Simulation summary

Formula & Space group & Case & experiment & Method & Remark & Electron affinity χ [eV] \\
\hline
monoclinic Ti2AsPCl2 & Pm, #6 & freestanding sheet, 1L & - & PBE+D3(BJ) & doubtful & 4.5 \\
monoclinic In2Ga3As5 & C2, #5 & (100) surface, 9.2 Å slab & - & PBEsol & - & 4.0 \\
trigonal GeSi5 & P3m1, #156 & (11-20) surface, hydrogen-terminated film, 3.9 Å thick & - & HSE06@PBE & - & 2.7 \\
tetragonal rutile stannic oxide & - & (100) surface, 7.2 Å slab & SnO2 (P42/mnm): electron affinity = 4.45 eV & PBEsol & - & 6.3 \\
As4S3Se3 & Cm & sheet, 2 layers & - & HSE06@PBE & doubtful & 4.2 \\
MgTe3 & P-421m & (100) surface, 7.8 Å film & - & PBEsol & doubtful: the cells may differ in a second way, such as a distortion that only some of them made, so their differences needn't come from the stated change & 4.6 \\
monoclinic lutetium orthotantalate & Pc, #7 & (010) surface, 5.1 Å slab & - & PBE & - & 3.5 \\
Na3As-type trisodium antimonide & - & (0001) surface, 14.3 Å slab & Na3Sb (P63/mmc): electron affinity = 2.1 eV & PBE & - & 2.3 \\
monoclinic TaVO5 & P2_1/m, #11 & (010) surface, 5.6 Å slab & - & vdW-DF2 & - & 5.1 \\
zircon-type bismuth orthovanadate & - & (110) surface, 5.2 Å slab & - & HSEsol & - & 4.2 \\
tetragonal hafnium titanate & I4_1/amd, #141 & (110) surface, 9.6 Å slab & - & PBE & - & 4.4 \\
rhombohedral Ga2CO & R3m, #160 & (11-20) surface, 8.2 Å slab & - & PBE & - & 4.9 \\
trigonal SnGe2S3 & P3m1, #156 & (11-20) surface, 7.7 Å slab & - & PBE & - & 3.8 \\
monoclinic Sc3In2GaN6 & C2/m, #12 & (100) surface, 4.8 Å slab & - & r2SCAN & - & 4.0 \\
monoclinic BiInSe3 & C2/m, #12 & freestanding sheet, 1L & - & PBE+D3(BJ) & - & 5.1 \\
Hg5S3Se2 & R3m & (11-20) surface, 4.2 Å film & - & LDA & - & 4.2 \\